First-principles data

Compound	Symmetry	Functional	Result
tetragonal PtPdNi$_{2}$Ge$_{2}$	P4mm, No. 99	r2SCAN	mean Bader atomic volume of nickel 10.8 Å^3; mean Bader atomic volume of palladium 16.1 Å^3; mean Bader atomic volume of platinum 18.7 Å^3; mean Bader atomic volume of germanium 12.4 Å^3
trigonal CrAl$_{2}$Ac$_{3}$O$_{9}$	P$\bar{3}$m1, No. 164	r²SCAN+U	electron density-of-states effective mass 2.4 m_0; conduction band effective density of states N$_{c}$ at 300 K 9.4e+19 cm^-3; energy separation to the next conduction band of the same spin 0.20 eV; effective mass of a hole (m*$_{h}$) 3.9 m_0; DOS effective mass m*$_{DOS}$ (holes) 4.7 m_0; effective density of states at the valence band edge at 300 K 2.6e+20 cm^-3
hexagonal Ir$_{3}$CaSi$_{2}$	P6/mmm, No. 191	r2SCAN	abs. cross section per particle volume (small sphere in water, 400–700 nm) 22 μm²/μm³; abs. cross section per particle volume (small sphere in water, 700–1350 nm) 4.3 μm²/μm³
tetragonal Pt$_{9}$Mn$_{2}$W	P4/mmm, No. 123	r2SCAN	mean Bader atomic volume of tungsten 12.4 Å^3; mean Bader atomic volume of manganese 9.8 Å^3; mean Bader atomic volume of platinum 16.6 Å^3
ZrPtGa	P-62c	r2SCAN	incompressibility 170 GPa
monoclinic TiS$_{3}$ (titanium trisulfide)	P2$_{1}$/m, No. 11	r²SCAN+rVV10	first-order pressure coefficient of the electronic gap 7.0 meV/GPa; calculated V(dE_g/dV) -0.28 eV; calculated a$_{V}$ (lowest direct gap) -0.56 eV; bulk modulus −V(∂P/∂V) 39.3 GPa
Pd7Cu3	C2/m	r2SCAN	mean Bader effective charge Q$_{B}$ of Pd -0.12 e; mean Bader effective charge Q$_{B}$ of Cu 0.29 e
HfNiCuAl	P63mc	r2SCAN	λ at the reflectance dip 710 nm; R$_{min}$ at the reflectivity dip 34 %
CaPd2Ag	P4/mmm	r2SCAN	plasma energy 5.30 eV; rms electron group velocity at E$_{F}$ 8.35 ×10⁵ m/s; resistivity–mean free path product (ρλ) 15.5 ×10⁻¹⁶ Ω m²; lowest plasma frequency ω$_{p}$ 5.23 eV; maximum plasma energy ħω_p 5.33 eV; resistivity scaling figure of merit ρλ for the best axis 15.1 ×10⁻¹⁶ Ω m²
SrPtZn2Al	Imm2	r2SCAN	plasma energy 5.33 eV; rms electron group velocity at E$_{F}$ 6.97 ×10⁵ m/s; resistivity–mean free path product (ρλ) 13.1 ×10⁻¹⁶ Ω m²; lowest plasma frequency ω$_{p}$ 4.00 eV; maximum plasma energy ħω_p 6.33 eV; resistivity scaling figure of merit ρλ for the best axis 9.47 ×10⁻¹⁶ Ω m²
trigonal ZnC	P$\bar{3}$m1, No. 164	r²SCAN+rVV10	abs. cross section per particle volume (small sphere in water, 400–700 nm) 15 μm²/μm³; abs. cross section per particle volume (small sphere in water, 700–1350 nm) 4.2 μm²/μm³
monoclinic GaSc$_{4}$Se$_{2}$S	P2/m, No. 10	r2SCAN	E$_{f}$ -1.61 eV atom⁻¹